r2SCAN meta-GGA gives the (110) surface of CuHg2GaS4 in I-4 a specific surface energy of 0.53 J/m².

r2SCAN meta-GGA gives HoScOs in Pnma (remark: 4f levels left out) a calculated bandgap of 0.00 eV.